With r2SCAN meta-GGA, we obtain for F at the Σ9 (221)[1-10] symmetric tilt grain boundary in fcc Rh (one solute atom per 0.87 nm²) (remark: this method missed its lab check) a segregation energy at the most stable site, relative to a substitutional site in bulk Rh (negative = favorable segregation) of -1.23 eV.